{"compound": "hexagonal Ru (ruthenium)", "space_group": "P63/mmc, no. 194", "system": "interstitial H paired with F sitting off-centre in the Ru vacancy, 3.98 Å pair in a 96-site cell, first shells of 3 Ru for F and 6 Ru for H, 1 host atom common to both", "method": "r²SCAN", "d_min(H-Ru) [Å]": 1.85}